Computed values

compound	space group	system	functional	result	measured
K$_2$HSCl	P2$_1$/m, No. 11	-	DFT-HSE06	computed min. direct gap 4.659 eV	-
Ni2CuGa	I-4m2	on the lattice of Ni2CuAl	DFT-r2SCAN	average nearest-neighbour interatomic distance 2.517 Å; average nearest-neighbor distance at the 12-coordinate Ga site 2.519 Å	-
TiIrCu	Cmcm, No. 63	-	r²SCAN+D3(BJ)-ATM	formation energy -0.53 eV/atom	-
LaYV$_2$O$_8$	I$\bar{4}$m2, No. 119	pressure: 12 GPa	DFT-r2SCAN	ε$_s$ 10.3	-
AgSeF6	Fm-3m	-	DFT (LDA)	B$_0$ 76 GPa	-
Zr$_4$NiPd	I422, No. 97	-	DFT-PBEsol	B$_0$ 133 GPa	-
rock-salt PbSe	-	-0.5% biaxial strain parallel to (110)	DFT-HSE06	computed min. direct gap 0.682 eV	unstrained PbSe (rocksalt, Fm-3m): smallest direct gap 0.29 eV (300 K, direct)
HfMo$_2$SiC$_4$	P3m1, No. 156	-	LDA+SOC	electronic density of states near the Fermi level (within about 0.2 eV) 0.230 states/eV per atom	-